Computed values

Q: What does BEEF-vdW give for a neutral Cu vacancy (next to 3 Al and 9 Cu) in NiCu2Al (space group Cm) (36-atom cell)?
A: The electronic density of states near the Fermi level (within about 0.4 eV) is 0.516 states/eV per atom.

Task: estimate the HSE12 result for orthorhombic Hg2 Mg1 O3 (space group Cmc2_1).
Answer: theoretical energy band gap 1.3 eV

Task: estimate the DFT-PBEsol result for a neutral Pt-on-Ni antisite defect (site 1 of 2) in orthorhombic Fe1 Ni1 Pd1 Pt1 (space group Amm2) (32-atom cell).
Answer: electronic density of states near the Fermi level (within about 0.4 eV) 0.962 states/eV per atom, spin polarization near the Fermi level -50.64 %, net μ_spin per cell 36.37 Bohr magnetons and maximum local spin moment 3.154 Bohr magnetons

Task: estimate the DFT-PBEsol result for the (110) surface of TaCoAl2 (space group P4/mmm) (6.0 Å film).
Answer: electronic density of states near the Fermi level (within about 0.2 eV) 0.869 states/eV per atom and maximum local spin moment 0.585 Bohr magnetons